Computed values

compound & symmetry & method & result \\
\hline
Zn2PdRhMg2Li2 & P-4m2, tetragonal & r²SCAN & average Bader volume of Li 3.4 Å3; average Bader volume of Mg 6.4 Å3; average Bader volume of Rh 30.3 Å3; average Bader volume of Pd 29.7 Å3; average Bader volume of Zn 18.9 Å3 \\
Rh5RuLa8 & I-4, tetragonal & r²SCAN & average Bader volume of La 23.4 Å3; average Bader volume of Ru 29.2 Å3; average Bader volume of Rh 29.1 Å3 \\
SnGaRh2Ba & I4mm, tetragonal & r²SCAN & average Bader volume of Ba 26.3 Å3; average Bader volume of Rh 22.0 Å3; average Bader volume of Ga 18.3 Å3; average Bader volume of Sn 24.9 Å3 \\
NiTi2(PO4)3 & R-3c & r2SCAN+U & average Bader volume of Ni 10.4 Å3; average Bader volume of Ti 7.3 Å3; average Bader volume of P 2.8 Å3; average Bader volume of O 15.1 Å3 \\
Hf4BCS2 & P2/m, monoclinic & r²SCAN & average Bader volume of Hf 12.6 Å3; average Bader volume of B 15.7 Å3; average Bader volume of C 14.8 Å3; average Bader volume of S 21.2 Å3 \\
GaZnCa & Pnma, orthorhombic & r²SCAN & average Bader volume of Ca 14.3 Å3; average Bader volume of Zn 21.9 Å3; average Bader volume of Ga 25.8 Å3 \\
PaCaNaS4 & Imma, orthorhombic & r2SCAN+rVV10 & average Bader volume of Na 10.6 Å3; average Bader volume of Ca 13.4 Å3; average Bader volume of Pa 18.9 Å3; average Bader volume of S 36.1 Å3 \\
BiInSr4 & Pmmn, orthorhombic & r²SCAN & average Bader volume of Sr 24.5 Å3; average Bader volume of In 63.6 Å3; average Bader volume of Bi 64.1 Å3 \\
RhLaTe & F-43m, cubic & r2SCAN+rVV10 & average Bader volume of La 21.9 Å3; average Bader volume of Rh 21.5 Å3; average Bader volume of Te 32.1 Å3 \\
Hf2Ni2InSb & I-42d & r²SCAN & average Bader volume of Hf 15.2 Å3; average Bader volume of Ni 17.0 Å3; average Bader volume of In 22.4 Å3; average Bader volume of Sb 25.3 Å3 \\
Y2BaTe4 & Pnma, orthorhombic & r2SCAN+rVV10 & average Bader volume of Ba 28.6 Å3; average Bader volume of Y 16.5 Å3; average Bader volume of Te 46.4 Å3 \\
arsenic triiodide & R-3, rhombohedral & r2SCAN+rVV10 & average Bader volume of As 19.0 Å3; average Bader volume of I 43.9 Å3 \\
In9Cu2Y3 & Immm, orthorhombic & r²SCAN & average Bader volume of Y 18.4 Å3; average Bader volume of Cu 17.7 Å3; average Bader volume of In 25.8 Å3 \\
MnFe14Ge & Cmmm & r²SCAN & average Bader volume of Mn 11.3 Å3; average Bader volume of Fe 11.7 Å3; average Bader volume of Ge 14.9 Å3 \\
Rh4Ir4Pt5 & I4/m & r²SCAN & average Bader volume of Rh 13.2 Å3; average Bader volume of Ir 14.6 Å3; average Bader volume of Pt 15.3 Å3 \\
InF3 & Pm-3m & r²SCAN & average Bader volume of In 11.0 Å3; average Bader volume of F 16.9 Å3 \\